We ran RPBE//rev-vdW-DF2 on the reaction Ru(Me-amd)2(CO)2* → Ru(CH3NC(CH3)NCH2)(Me-amd)(CO)2* + H* on Ru(0001) precovered with 5.0 O per nm² (1.59 nm² cell, Me-amd: N,N'-dimethylacetamidinate) (remark: the reactant is unbound in this method, so this means little) and found that its Ea from the adsorbed reactant is 0.74 eV.

We ran r²SCAN+rVV10//rev-vdW-DF2 on the elementary step Mo(cyclo[CCHCHCHCHCH])(CO)3(ads) → Mo(CO)3(ads) + cyclo[CCHCHCHCHCH](ads) on the Mo(110) surface (remark: the same calculation in rev-vdW-DF2 missed its lab check) and found that its Ea from the adsorbed reactant is 0.47 eV.

We ran RPBE//rev-vdW-DF2 on AlH3(N(CH3)3)(a) → AlH2(N(CH3)3)(a) + H(a) on rhodium(111) (remark: it probably has a faster way to split) and found that its Ea from the adsorbed reactant is 0.06 eV and its transition-state energy referenced to the vapor-phase reactant is -2.78 eV.

We ran RPBE//rev-vdW-DF2 on the surface reaction Ir(cyclo[C(CH2)CHCHCHCH])(cod)(ads) → Ir(cod)(ads) + cyclo[C(CH2)CHCHCHCH](ads) on Ir(111) (cod: 1,5-cyclooctadiene) and found that its Ea from the adsorbed reactant is 0.37 eV.